Calculated properties

When antiperovskite Mg₃BiN is calculated with r2SCAN meta-GGA, the electronic permittivity by r2SCAN is 11.93.